- C on Si's site near the interface of nitrided SiO2 on the polar faces of 4H-SiC, 3.9 Å into the 4H-SiC from interface 2, the C face, (000-1), of 4H-SiC against nitrided SiO2, at a site bonded to 4 C: HSE (remark: one site in one model; one charge is only metastable; this method missed its lab check; includes rebonding) fixed-geometry +1 → 0 level above the valence-band edge of 4H-SiC 1.32 eV, reorganization energy in the final charge state, q = +1 → 0 1.60 eV, ΔQ between the relaxed geometries of charge states +1 and 0 3.4 amu^½ Å